Computed values

Task: estimate the r2SCAN result for F at the (10-12)[1-210] symmetric tilt grain boundary in hcp Ru (substituting for Ru 1.7 Å from the boundary plane, one solute atom per 0.69 nm²) (remark: this method missed its lab check).
Answer: segregation energy from a substitutional site in bulk Ru (negative if bound) -0.58 eV